Simulation summary

* bare TiN(100), reaction [C6H5S]* + MoCl5 → Cl* + [C6H5S]MoCl4* at a full inhibitor layer of benzenethiol (bound by PhSH → C6H5S* + ½ H2; 2.8 per nm²), 1.78 nm² cell: r2SCAN+rVV10 (remark: not checked against measurements) reaction energy between isolated reactants and isolated products 0.33 eV
* bare Mo(110) slab, reaction C3H9Si* → CH3* + C2H6Si* at a full inhibitor layer of (diethylamino)trimethylsilane (bound by SiMe3(NEt2) → C4H10N* + SiC3H9*; 1.3 per nm²), surface cell area 1.54 nm²: RPBE//r2SCAN+rVV10 (remark: r2SCAN+rVV10 missed its lab check on layers' densities and losses; the products may lie far above their lowest places) ΔE$_{rxn}$ to the adsorbed products 0.14 eV
* OH-terminated 4H-SiC(0001) (one OH per surface Si atom), reaction O-H* + HfCp(NMe2)3 → O-Hf(NMe2)3* + CpH (HfCp(NMe2)3 = (cyclopentadienyl)tris(dimethylamido)hafnium), surface cell area 0.98 nm²: r2SCAN+rVV10 (remark: not checked against measurements; on the hexagonally stacked one of this polytype's two terraces; other bonds change too) reaction energy between isolated reactants and isolated products -1.12 eV
* amorphous SiO$_2$ with 4.1 OH/nm², reaction O-H* + HfCp(NMe2)3 → O-Hf(C5H5)(NMe2)2* + HNMe2 (HfCp(NMe2)3 = (cyclopentadienyl)tris(dimethylamido)hafnium) at a full inhibitor layer of octylphosphonic acid (bound by OctPO3H2 + OH* → PC8H18O3* + H2O; 4.1 per nm²), less one molecule per cell,, surface cell area 1.45 nm²: HSE06-D3(BJ)//r2SCAN+rVV10 (remark: not checked against measurements; one patch of a glass that a learned potential made; the reference layer relaxed to a lower form; the slab has a lower form) reaction energy from the separated reactants to the adsorbed products 0.53 eV, reaction energy between isolated reactants and isolated products -0.18 eV
* bare Co(0001) slab, reaction C2H5O* + H2O → EtOH + OH* at a full inhibitor layer of ethanol (bound by EtOH → C2H5O* + ½ H2; 5.4 per nm²), surface cell area 1.47 nm²: r2SCAN+rVV10 (remark: this method missed its lab check on layers' densities and losses) reaction energy from the separated reactants to the adsorbed products 0.01 eV, reaction energy between isolated reactants and isolated products 0.45 eV, desorption energy of the gaseous by-product 0.44 eV
* bare W(110), reaction Hf(NMe2)4 → C8H23HfN4* + H* (by C-H scission; Hf(NMe2)4 = tetrakis(dimethylamido)hafnium) at a full inhibitor layer of pinacolborane (bound by HBpin → BC6H12O2* + ½ H2; 2.7 per nm²), 1.48 nm² cell: r2SCAN+rVV10 (remark: not checked against measurements; a product has no bond to the surface, and might desorb) reaction energy from the separated reactants to the adsorbed products 0.03 eV
* amorphous HfO$_2$ with 6.7 OH/nm², reaction C3H3N2* + H* → imidazole at a full inhibitor layer of imidazole (bound by imidazole + OH* → C3H3N2* + H2O; 3.3 per nm²), surface cell area 1.19 nm²: ωB97M-V//r2SCAN+rVV10 (remark: r2SCAN+rVV10 missed its lab check on layers' densities and losses; one patch of a glass that a learned potential made; other bonds change too) ΔE$_{rxn}$ to the adsorbed products -0.13 eV, overall reaction energy to the desorbed, non-interacting products 2.01 eV, desorption energy of the gaseous by-product 2.14 eV
* bare Ru(0001) slab, reaction HfCp(NMe2)3 → C11H22HfN3* + H* (by C-H scission; HfCp(NMe2)3 = (cyclopentadienyl)tris(dimethylamido)hafnium) at a full inhibitor layer of butyltrihydroxysilane (bound by Si(nBu)(OH)3 → SiC4H11O3* + ½ H2; 5.1 per nm²), less one molecule per cell,, surface cell area 1.57 nm²: rev-vdW-DF2//r2SCAN+rVV10 (remark: not checked against measurements; a product has no bond to the surface, and might desorb; the reference layer relaxed to a lower form) reaction energy from the separated reactants to the adsorbed products 0.76 eV
* distorted bare cubic TaN(100) surface, reaction Ru(acac)3 → C15H20O6Ru* + H* (by C-H scission, on the surface's metal atoms; Ru(acac)3 = tris(acetylacetonato)ruthenium), surface cell area 1.54 nm²: r2SCAN+rVV10 (remark: not checked against measurements; a structure isn't fully relaxed; the ideal slab's distortion is peculiar to this cell) reaction energy from the separated reactants to the adsorbed products -6.52 eV
* amorphous Si$_3$N$_4$ functionalized with fluorine at 4.3 atoms/nm² and NH at 4.3 groups/nm², reaction Ru(PhEt)(Et-chd) → Ru(PhEt)* + Et-chd (Ru(PhEt)(Et-chd) = (1-ethyl-1,4-cyclohexadiene)(ethylbenzene)ruthenium), surface cell area 1.16 nm²: rev-vdW-DF2//r2SCAN+rVV10 (remark: not checked against measurements; its edge-sharing tetrahedra may be unusually reactive; one patch of a glass that a learned potential made; the slab has a lower form) reaction energy from the separated reactants to the adsorbed products 0.05 eV, reaction energy between isolated reactants and isolated products 0.49 eV, desorption energy of the gaseous by-product 0.44 eV
* bare Cu(110) slab, reaction [C6H6N]* + HfCl4 → Cl* + [C6H6N]HfCl3* at a full inhibitor layer of aniline (bound by aniline → C6H6N* + ½ H2; 3.7 per nm²), surface cell area 1.08 nm²: rev-vdW-DF2//r2SCAN+rVV10 (remark: not checked against measurements) reaction energy from the separated reactants to the adsorbed products -0.39 eV
* O-Ru(C$_5$H$_5$)*-bearing amorphous Al$_2$O$_3$ (7.2 OH per nm²) from O-H* + Ru(C5H5)2 → O-Ru(C$_5$H$_5$)* + C5H6, reaction Ru(C5H5)* + H2 → RuH* + CpH, surface cell area 1.11 nm²: r2SCAN+rVV10 (remark: not checked against measurements; one patch of a glass that a learned potential made; the slab has a lower form) reaction energy from the separated reactants to the adsorbed products 0.24 eV, reaction energy between isolated reactants and isolated products 3.79 eV, reaction energy from the separated reactants to the separated products, with the surface annealed 3.17 eV, desorption energy of the gaseous by-product 3.56 eV